DFT results

ordered K0.5Na0.5CdBr3 in R3, rhombohedral; r²SCAN+rVV10; heat of formation: -1.34 eV per atom
Tc3Se4Cl in P-1, triclinic; r²SCAN+rVV10; heat of formation: -0.70 eV per atom
Mo9Se11 in Cmcm; r2SCAN; heat of formation: -0.56 eV per atom
Al8Zr3Y in P3m1, trigonal; r2SCAN; heat of formation: -0.58 eV per atom
Sr3CaCoO6 in R-3c; r²SCAN+U; heat of formation: -2.63 eV per atom
Ni2Ta3Si in Fd-3m, cubic; r2SCAN; heat of formation: -0.43 eV per atom
C4H12Si in Pnma, orthorhombic; r²SCAN+rVV10; heat of formation: -0.23 eV per atom
Al9Ir2Ca in I41/amd, tetragonal; r2SCAN; heat of formation: -0.56 eV per atom
ZnCu7Ca2 in P-4m2, tetragonal; r2SCAN; heat of formation: -0.04 eV per atom
Ru3Ba4NaO12 in P63mc, hexagonal; r2SCAN; heat of formation: -2.14 eV per atom
VSe2 in Cmce, orthorhombic; r²SCAN+rVV10; heat of formation: -0.85 eV per atom
Cs4B2S5 in Cm, monoclinic; r²SCAN+rVV10; heat of formation: -1.13 eV per atom
YGaAl4 in Immm; r2SCAN; heat of formation: -0.21 eV per atom
Ra2MgReO6 in Fm-3m; r2SCAN; heat of formation: -2.61 eV per atom
AmK5O6 in C2/m, monoclinic; r2SCAN; heat of formation: -1.85 eV per atom
Ir3La8AsTe4 in R-3m, rhombohedral; r²SCAN+rVV10; heat of formation: -1.43 eV per atom
TiMoGaC in P63mc; r2SCAN; heat of formation: -0.57 eV per atom
PbCdRbCs in P21/m, monoclinic; r2SCAN; heat of formation: -0.27 eV per atom
K6OTe2 in P-3m1, trigonal; r²SCAN+rVV10; heat of formation: -1.24 eV per atom
Zn3Sr3Si2 in Cmcm, orthorhombic; r2SCAN; heat of formation: -0.39 eV per atom
TbSmCF2 in P3m1, trigonal; r2SCAN; heat of formation: -2.67 eV per atom
PbAgK2F8 in P-1, triclinic; r2SCAN; heat of formation: -2.25 eV per atom
Cu5Ge2Te7 in C2, monoclinic; r²SCAN+rVV10; heat of formation: -0.11 eV per atom
BaAg6Sn4 in P-6m2; r2SCAN; heat of formation: -0.11 eV per atom
AgOsLu2 in Fm-3m, cubic; r2SCAN; heat of formation: -0.35 eV per atom
InPd2Ba2 in Cmmm, orthorhombic; r2SCAN; heat of formation: -0.60 eV per atom
double perovskite NbInCa2O6; r2SCAN; heat of formation: -2.90 eV per atom
Ti3C2Sb in P63/mmc, hexagonal; r2SCAN; heat of formation: -0.85 eV per atom
Ir2MnTi3 in P4/mmm, tetragonal; r2SCAN; heat of formation: -0.73 eV per atom
PaInNaBr6 in P-31c, trigonal; r²SCAN+rVV10; heat of formation: -1.49 eV per atom
AlIn8La2 in P4/mmm, tetragonal; r2SCAN; heat of formation: -0.41 eV per atom
TiAuF6 in P-1, triclinic; r²SCAN+U+rVV10; heat of formation: -2.57 eV per atom